First-principles data

Compound; Space group; Case; Method; Remark; Substitution energy [eV]
Hf4Co7Ge6; Im-3m; In(Hf), 1 in 8; PET-OMat-S (machine-learned potential); -; 2.48
orthorhombic copper germanium selenide; -; Li(Ge), 1 in 5; PBEsol; doubtful: it relaxed to a cell whose proportions differ from the given one's by over 8%; -0.92
AgCd2GaS4; Pmn21; Au substituting for Ag, 1 in 4; PBEsol; -; 0.61
WMoSeTe3; Pmm2; Sb(Te) (site 1 of 3), 1 in 12; rVV10; -; 1.11
ordered Sn0.5Ge0.4375Si0.0625; P1; Pb(Sn) (site 3 of 8), 1 in 16; BEEF-vdW; doubtful: it includes the strain energy of another functional's geometry; 0.56
LaInPo2; Amm2; Pb(In), 1 in 6; HSE06; doubtful: it includes the strain energy of another functional's geometry; 0.74
GaAl4P2As3; Cm; Ge(Al) (site 3 of 4), 1 in 12; PBEsol; -; 1.77
Li2Ta2Se3S; P3m1; As substituting for Se (site 3 of 3), 1 in 12; r2SCAN; -; 1.13
SrAu2Ag2; I4/mmm; Cu substituting for Ag, 1 in 10; rev-vdW-DF2; doubtful: it includes the strain energy of another functional's geometry; 0.26
Hf3Te2; I4/mmm; Ta(Hf) (13-fold site), 1 in 15; rev-vdW-DF2; doubtful: it includes the strain energy of another functional's geometry; 0.92
Ga4AlP3As2; R3m; Si(Ga) (site 1 of 4), 1 in 16; vdW-DF-cx; doubtful: it includes the strain energy of another functional's geometry; 1.37
Mg2CdZn3Te6; P1; Au(Mg) (site 2 of 2), 1 in 4; HSE06; doubtful: it includes the strain energy of another functional's geometry; 2.70
Ba2Ta2O7; Cmcm; Sr(Ba) (12-fold site), 1 in 8; MACE-MPA-0 (machine-learned potential); -; -0.17
AgGa6Sn; P4/mmm; Au(Ag), 1 in 4; PET-MAD-S 1.6 (machine-learned potential); -; -0.29
orthorhombic mercuric oxide; -; Cd(Hg), 1 in 16; optB88-vdW; doubtful: it includes the strain energy of another functional's geometry; -1.16
chalcopyrite magnesium germanium arsenide; -; Ni(Ge), 1 in 8; PBEsol; -; 1.45